DFT results

## Si3CO8 [P1]
hybrid DFT (HSE06) results
effective mass of electrons: 0.58 m0

## SrLi₂SiSSe₃ [Cm]
DFT (r2SCAN) results
average nearest-neighbor distance at the 5-coordinate Li site: 2.800 angstrom